Computed values

Within HSE06@PBE, O_i⁰ in Cd2SeTe (P1, No. 1) (calculated in a cell of 24 atoms) is found to have a calculated widest gap near the Fermi level of 1.233 eV and a calculated gap between filled and empty levels of 1.233 eV. Within revPBE+D3(BJ), MgSiO3 (100) (C2/m, No. 12) (slab thickness = 20.7 Å) (remark: doubtful: it includes the strain energy of another functional's geometry) is found to have a surface energy of 1.61 J/m2. Within MACE-MPA-0 (machine-learned potential), As_Sb⁰ in Ga4SbAs3 (P-43m, No. 215) (32-atom supercell, elemental reference states) is found to have a formation energy of -0.49 eV. Within SevenNet-0 (machine-learned potential), Cu3Mg2CdP4 (P-42m, No. 111) is found to have a volume of 18.1 Å³/atom. Within r2SCAN meta-GGA, Ge_Al in B2 RuAl (site fraction 1/16) is found to have a lattice constant a of 2.982 Å, a mean distance from the doped site to its 8 nearest neighbours of 2.554 Å and a change in volume per atom of 0.005 %. Pb_Al in Al4As3P (P-43m, No. 215) (site fraction 1/16) was studied in DFT-LDA, where its calculated widest gap near the Fermi level equals 0.793 eV and its calculated gap between filled and empty levels equals 0.000 eV. Mn2Sb (100) (P4/nmm, No. 129) (slab thickness = 7.7 Å) was studied in DFT (PBEsol) (remark: not the ground state; doubtful: the cells may differ in a second way, such as a distortion that only some of them made, so their differences needn't come from the stated change), where its mean distance to the nearest neighbour equals 2.585 Å, its distance between the film's outermost nuclei equals 6.482 Å and its shortest distance between two atoms equals 2.558 Å. Within DFT (PBEsol), rhombohedral NaNbO3 (R3c, No. 161) is found to have a calculated band gap of 2.66 eV. Experiment gives NaNbO3 (perovskite, Pbcm) a band gap of 3.3 eV. Va_Pb⁰ in antiperovskite Sr3PbO (40-atom supercell, elemental reference states) was studied in optB88-vdW (remark: doubtful), where its formation energy equals 4.55 eV. Within PBE0, the (110) surface of ScInN2 (P4/mmm) (6.8 Å film) (remark: doubtful: the step to a band edge, which was taken from another method's bands, may not hold here) is found to have an electron affinity of 3.08 eV. Within rSCAN, GaAlN2 (11-20) (R3m, No. 160) (slab thickness = 4.7 Å) is found to have an ionization energy of 5.63 eV. A neutral Zn-on-Li antisite in Li6ZnCl8 (Fm-3m) (30-atom cell) was studied in DFT (PBE) (remark: doubtful), where its net spin moment of the cell equals 0.111 μB and its largest spin moment on one atom equals 0.042 μB. The (11-20) surface of Sc2CSe (R3m) (11.4 Å film) was studied in PBE0, where its calculated smallest direct gap equals 2.550 eV. The (111) surface of L12 Pd3Fe (Pm-3m) (11.0 Å film) was studied in DFT-LDA, where its net magnetic moment equals 1.05 μB/atom. TaP4 (101) (P4/mmm, No. 123) (slab thickness = 8.1 Å) was studied in r2SCAN meta-GGA (remark: doubtful: it includes the strain energy of another functional's geometry), where its surface energy equals 0.81 J/m2. Within DFT (PBE), Nb_W (site 2 of 2) in WN (P6_3/mmc, No. 194) (site fraction 1/16) (remark: doubtful: the average over energy may be far from the value at the Fermi level itself, and can even change the other way) is found to have a density of states within about 0.4 eV of the Fermi level of 0.342 states/eV per atom. Within r2SCAN meta-GGA, HfZrGe2O8 (P422) is found to have a formation energy of -2.83 eV/atom. Within EAM (force field), Ag5W3 (Im-3m, No. 229) is found to have a bulk modulus of 217 GPa. Within r2SCAN meta-GGA, Ta2NbSi6 (001) (C222, No. 21) (slab thickness = 19.8 Å) (remark: doubtful: it includes the strain energy of another functional's geometry) is found to have a surface energy of 2.56 J/m2. Within r2SCAN+D3(BJ), the (010) surface of BiSb3SeTe5 (Cm) (4.3 Å film) (remark: doubtful: it includes the strain energy of another functional's geometry) is found to have a surface energy of 0.27 J/m2. Si_i⁰ in Ge5SiN8 (I-4, No. 82) (28-atom supercell, elemental reference states) was studied in PET-OMat-S (machine-learned potential), where its formation energy equals 5.71 eV. Within MACE-MPA-0 (machine-learned potential), Bi_Te in zinc-blende BeTe (site fraction 1/16) is found to have a substitution energy of 2.26 eV. Within PET-OMAD-S (machine-learned potential), ZrSi2-type HfSi2 (001) (slab thickness = 7.3 Å) is found to have a surface energy of 1.73 J/m2. WMoN (110) (P2/m, No. 10) (slab thickness = 4.9 Å) was studied in DFT (PBEsol), where its work function equals 4.73 eV. A neutral Mo vacancy (site 1 of 3) in WMo3S8 (Pmm2) (24-atom cell) was studied in r2SCANh (remark: doubtful: the moment doesn't fit the electron count, so bands are partly filled on this k-mesh), where its calculated gap between filled and empty levels equals 0.000 eV, its net spin moment of the cell equals 1.5 μB and its largest spin moment on one atom equals 0.152 μB. CoCu (P-6m2, No. 187) was studied in SevenNet-0 (machine-learned potential), where its elastic constant C44 equals 37.56 GPa. Ag_Sr in Sr2TiSnO6 (I4/m, No. 87) (site fraction 1/8) was studied in SevenNet-0 (machine-learned potential), where its substitution energy equals 6.71 eV. Within r2SCAN meta-GGA, Sc2InAl3Mg3O12 (Cm, No. 8) is found to have a mean electron effective mass of 0.43 m_e. As_C (site 3 of 5) in TaSi4C5 (R3m, No. 160) (site fraction 1/20) was studied in DFT (PBEsol) (remark: doubtful: the average over energy may be far from the value at the Fermi level itself, and can even change the other way), where its density of states within about 0.4 eV of the Fermi level equals 0.212 states/eV per atom. Mg_Au⁰ in Mg4Ag3Au (Im-3m, No. 229) (64-atom supercell, elemental reference states) was studied in rev-vdW-DF2 (remark: doubtful: it includes the strain energy of another functional's geometry), where its formation energy equals 1.20 eV. Within PET-OMAD-S (machine-learned potential), Al2NP (11-20) (P3m1, No. 156) (slab thickness = 6.9 Å) is found to have a surface energy of 0.50 J/m2. AlIn2GaO6 (R3) was studied in DFT-LDA (remark: doubtful: it includes the strain energy of another functional's geometry), where its energy of mixing from In3GaO6 and Al3GaO6 in the R3 structure equals 12.54 meV/atom.